First-principles data

Task: estimate the r2SCAN result for V12Co2GaSi [Fm-3].
Answer: bulk modulus 203 GPa